Calculated properties

At the DFT (LDA) level, intermetallic Rh2Co3 (P-6m2, #187) (remark: doubtful: it includes the strain energy of another functional's geometry) shows a formation energy from the elements of 0.09 eV per atom.

At the DFT (PBEsol) level, intermetallic Nb4Pt (Fmmm, #69) shows a frequency of the lowest Γ-point optical mode (negative values denote imaginary frequencies) of 48.42 1/cm.